{"formula": "Sr₂MgGe₂O₇", "sg": "#113", "xc": "r²SCAN", "calculated Kane energy of the transition across the least direct gap [eV]": 3.95}
{"formula": "Mg₃Nb₆O₁₁", "sg": "#164", "xc": "r2SCAN+rVV10", "net magnetic moment [μB per atom]": 0.00}